{"formula": "tetragonal Ga4GeP2Se", "sg": "I-42m, no. 121", "xc": "HSE06", "formation energy [eV per atom]": -0.4}
{"formula": "RbAgC2", "sg": "P4/mmm", "xc": "AM05", "static dielectric constant": 6}